Crystal & Space group & Functional & Net moment [μB/atom] \\
\hline
PdNiAg2 & Pmmm & RPBE & 0.12 \\
TiTa2NbCo8 & P3m1 & PBEsol & 0.27 \\